Crystal	Symmetry	Method	Result	measured
MoTi	#221	r²SCAN	E$_f$ 0.00 eV/atom	-
CaCdPI	P63mc	r²SCAN	cell volume per atom 29.3 Å³/atom	-
CdAcSb	#194	r²SCAN	net magnetic moment μ 0.00 μB/atom	-
GaInZnSe$_4$	#82	r²SCAN	D$_{calc}$ 5.15 g cm⁻³; cohesive energy E$_c$ 3.17 eV/atom	-
Ag$_3$IrC$_6$N$_6$	#162	r²SCAN	calculated E$_g$ (direct) 3.93 eV	-
NiCaSb	#216	r2SCAN+rVV10	cell volume per atom 21.5 Å³/atom	-
NaSnAs	P63mc	r2SCAN+rVV10	E$_f$ -0.37 eV/atom	-
LaLi$_2$KSb$_2$	#164	r2SCAN+rVV10	cell volume per atom 28.7 Å³/atom	-
Rh$_2$Sr	#227	r²SCAN	cell volume per atom 19.0 Å³/atom	-
NiLaGe	#198	PBEsol, quasi-harmonic to first order	orientationally averaged linear TEC α at T = 300 K (GGA-PBEsol) 9.0 ppm/°C; PBEsol mean coefficient of linear thermal expansion (CLTE) between 300 and 1000 K 9.4 ppm/°C; average Grüneisen parameter at 300 K (PBEsol) 1.27; PBEsol thermal pressure coefficient at 300 K 2.52 MPa/K	-
NiLiF$_6$	#148	r2SCAN+U	D$_{calc}$ 3.58 g cm⁻³; formation energy with respect to competing phases 97 meV atom⁻¹; density of states at the Fermi energy 0.65 per eV per atom	-
KV$_3$O$_{12}$SeTe	#173	r²SCAN	optical permittivity ε$_{opt}$ 4.39; frequency of the lowest-lying optic mode at the zone centre 46 cm⁻¹; wavenumber of the highest vibrational mode at the Brillouin zone center with TO–LO splitting 975 cm⁻¹; average frequency of the IR-active modes 126 cm⁻¹	-
BiTeI	#164	vdW-DF-cx	calculated E$_g$ (direct) 0.74 eV	-
CaMg2Sb2	P-3m1	r2SCAN+rVV10, averaged at 300 K	average effective mass of holes 0.33 m_0	-
AlOs$_2$Th	#166	PBEsol	cell volume per atom 17.9 Å³/atom	-
Os$_2$TcZr$_3$	#63	r²SCAN	D$_{calc}$ 11.44 g cm⁻³; formation energy with respect to competing phases 428 meV atom⁻¹; cohesive energy E$_c$ 6.76 eV/atom; density of states at the Fermi energy 0.87 per eV per atom	-
Hg$_3$S$_3$O$_4$	#160	HSE06	calculated electronic band gap 3.60 eV	-
Ni$_5$Ca$_4$N$_5$	#83	r2SCAN+rVV10	E$_f$ -0.49 eV/atom	-
CuRbO	#139	r²SCAN	optical dielectric constant calculated with r2SCAN 3.65	-
CaCl2	Pbcn	r2SCAN+rVV10	D$_{calc}$ 2.26 g cm⁻³; formation energy with respect to competing phases 8 meV atom⁻¹; cohesive energy E$_c$ 4.41 eV/atom	CaCl2 (Pnnm): density = 2.154 g/cm³, cohesive energy = 290.8 kcal/mol (standard atomization enthalpy)
NbNa$_3$O$_4$	#217	r²SCAN	net magnetic moment μ 0.00 μB/atom	-
TcMo$_2$KTe$_3$	#11	r2SCAN+rVV10	E$_f$ -0.52 eV/atom	-
KSn2I5	I4/mcm	r2SCAN+rVV10	net magnetic moment μ 0.00 μB/atom	-
Rb2BaTa2O7	I4/mmm	HSE06	calculated electronic band gap 3.59 eV	-
BeOs$_2$Si	#123	r2SCAN, from the Fermi surface	average plasma frequency 8.78 eV	-
CrMgN$_2$	#166	r²SCAN	largest local moment 2.00 μ_B; saturation magnetic polarisation J$_s$ 0.63 T; magnitude of the spin polarization at the Fermi level 100 %; ferromagnetic stabilization energy relative to the lowest competing magnetic order 37 meV per magnetic atom	-
La3URu3	R3c	r²SCAN	D$_{calc}$ 8.66 g cm⁻³; formation energy with respect to competing phases 101 meV atom⁻¹; cohesive energy E$_c$ 5.47 eV/atom; density of states at the Fermi energy 0.63 per eV per atom	-
Al$_2$CuHf	#123	r²SCAN	ρ(300 K) 11.6 μΩ·cm	-
AgScIn2Br6	Fm-3m	r²SCAN	cell volume per atom 31.8 Å³/atom	-
CdGeS$_3$	#122	r²SCAN	D$_{calc}$ 3.78 g cm⁻³; formation energy with respect to competing phases 19 meV atom⁻¹; cohesive energy E$_c$ 3.31 eV/atom	-
K2TiOF4	P4mm	r2SCAN+rVV10	d$_h$ 16.7 pC/N; lowest principal piezoelectric d coefficient (E ∥ polar axis) -3.3 pC/N; highest piezoelectric charge constant in shear 20.1 pC/N; largest squared coupling factor of the thickness-shear mode 7.4 %	-
pyrite-type PbO$_2$	-	r²SCAN	D$_{calc}$ 10.28 g cm⁻³; formation energy with respect to competing phases 35 meV atom⁻¹; cohesive energy E$_c$ 3.76 eV/atom; density of states at the Fermi energy 0.04 per eV per atom	PbO2 (P42/mnm): density = 9.3 g/cm³ (specific gravity), cohesive energy = 232 kcal/mol